Task: estimate the N12 result for ordered Hg$_{0.5}$Zn$_{0.5}$Se (P$\bar{4}$m2).
Answer: calculated gap between filled and empty levels 0.016 eV

Q: What does B1WC give for a neutral vacancy on the P sublattice (site 4 of 8) in ordered Ga$_{0.125}$Al$_{0.875}$P (P3m1) (64-atom supercell)?
A: The calculated gap between filled and empty levels is 0.000 eV.